Simulation summary

Calculations on the band of the antisymmetric N-H stretch of NH2 bonded to Hf (one mode per cell) at the reacting site after the step O-HfI3* + NH3 → O-HfI2(NH2)* + HI (earlier: HfI4 binds at O-H and loses I as HI) on (101)-oriented alpha-cristobalite SiO2 with 4.9 Q3 Si-OH surface sites per nm² (1.6 nm² cell) with rev-vdW-DF2 (remark: such values missed their lab check in r2SCAN+rVV10; the product may have lower forms) yield a harmonic wavenumber of 3458 cm-1.